r2SCAN+rVV10 run on InPF6 (space group R-3), (10-11) surface finished: surface formation energy = 0.22 J/m²
r2SCAN with independent particles and HSE06's gap, at 589 nm run on Sn2OF5 (space group C2/m) finished: birefringence at 589 nm (if below the direct band gap) = 0.066, refractive index at 589 nm (for photon energies below the direct gap) = 1.71
r2SCAN+U run on FeBi2O6 (space group P312, no. 149) finished: mass per unit volume = 8.02 g cm⁻³, E_hull (compound itself excluded from the hull) = 80 meV/atom, Fermi-level density of states = 0.14 per eV per atom
r2SCAN+rVV10 run on V4CuLi3O12 (space group C2, no. 5) finished: net spin moment = 0.00 Bohr magnetons per atom
a fit to the RPA's screening (on r2SCAN's bands) run on dithallium tritelluride (space group C2/c, no. 15) finished: inverse range of the dielectric screening = 1.14 Å⁻¹
DFT-r2SCAN run on BeNi3Sc2 (space group R-3m, no. 166) finished: net spin moment = 0.00 Bohr magnetons per atom
r2SCAN+rVV10 run on Bi2NiTi4 (space group I4/mcm, no. 140) finished: formation energy from the elements = -0.35 eV/atom
DFT-r2SCAN run on NbVSi4 (space group P2) finished: formation energy from the elements = -0.47 eV/atom
DFT-HSE06 run on gugiaite (BeCa2Si2O7) finished: κ_L along the highest-κ_L direction (HSE06, 300 K) = 3.61 W/(m·K)
r2SCAN+rVV10 run on Cu2SrAs2 (space group I4/mmm, no. 139) finished: formation energy from the elements = -0.61 eV/atom
DFT-r2SCAN run on ThBN (space group Cmcm) finished: V/N = 13.5 Å^3/atom
DFT-r2SCAN run on Li3CaGa2 (space group C2/m) finished: lowest principal value of ρ_e-ph at room temperature from r2SCAN with any correction for spin-orbit interaction = 23.67 μΩ cm
DFT-r2SCAN run on Sn2CuBa (space group Cmcm, no. 63) finished: net spin moment = 0.00 Bohr magnetons per atom
r2SCAN+rVV10, at 300 K with vibrations run on ZrOTe (space group P4/nmm, no. 129) finished: vibrationally corrected r²SCAN volume at room temperature = 20.14 Å^3/atom
G0W0@r2SCAN run on Cu2RhZr (space group I4/mmm, no. 139) finished: inelastic lifetime τ of 2 eV electrons in the G0W0 approximation = 13.6 fs, G0W0 electron inelastic scattering length at 2 eV = 3.4 nm, G0W0 electron inelastic scattering length at 5 eV = 1.3 nm, inelastic lifetime τ of 2 eV holes in the G0W0 approximation = 15.1 fs, hole λ_inel (2 eV, G₀W₀) = 3.6 nm
DFT-r2SCAN run on NiMn3P2 (space group P-62m, no. 189) finished: calculated VBM–CBM gap = 0.00 eV